Simulation summary

orthorhombic Ho3Tl5 intermetallic (Cmcm, no. 63) by r2SCAN meta-GGA => mean energy of a set of vacancies 0.57 eV
monoclinic Sn2Cd2Sb3As (C2, no. 5) by r²SCAN+rVV10 => density 5.73 g/cm³, energy above competing phases 9 meV/atom, cohesive energy 2.71 eV/atom, states at Fermi level 0.00 per eV per atom
orthorhombic Zr2CdIn3 intermetallic (Cmmm, no. 65), (131) surface plane by r2SCAN meta-GGA (remark: on (131), with the saddle 0.11 eV below the gas) => barrier to splitting gaseous NH3 in r2SCAN 0.00 eV
trigonal Ba2CaO3 (barium calcium oxide) (P-3m1, no. 164) by r2SCAN meta-GGA => volume 18.6 Å³ per atom